Calculated properties

compound & case & theory & remark & molecular E$_{ads}$, negative for exothermic adsorption [eV] \\
\hline
bare TiN(100) surface & RuO4 adsorbed on a full inhibitor layer of HCOOH (bound by HCOOH → CHO2* + ½ H2; 5.6 per nm²), 1.78 nm² of surface per supercell & rev-vdW-DF2//r2SCAN+rVV10 & not checked against measurements; its electronic state is in doubt; the adsorbed precursor is ionized, so this holds only at about one per cell & -0.74 \\
a-Si$_{3}$N$_{4}$ surface bearing 4.3 NH$_{2}$ groups and 4.3 NH groups per nm² & Mo(CO)6 adsorbed on a full inhibitor layer of benzenethiol (bound by PhSH + NH2* → C6H5S* + NH3; 3.4 per nm²), 1.16 nm² of surface per supercell & HSE06-D3(BJ)//r2SCAN+rVV10 & not checked against measurements; one patch of a glass that a learned potential made; the slab has a lower form & -0.50 \\
amorphous SiO$_{2}$ film surface with an areal OH density of 4.1/nm² & bis(ethylcyclopentadienyl)ruthenium adsorbed on a full inhibitor layer of butylphosphonic acid (bound by BuPO3H2 + OH* → PC4H10O3* + H2O; 3.4 per nm²), 1.45 nm² of surface per supercell & rev-vdW-DF2//r2SCAN+rVV10 & not checked against measurements; one patch of a glass that a learned potential made; the slab has a lower form & -0.82 \\
clean (0001) surface of ruthenium & tetrakis(tert-butoxo)hafnium adsorbed on a full inhibitor layer of trimethoxy(propyl)silane (bound by Si(nPr)(OMe)3 → SiC6H15O3* + ½ H2; 1.9 per nm²), 1.57 nm² of surface per supercell & rev-vdW-DF2//r2SCAN+rVV10 & not checked against measurements & -0.83 \\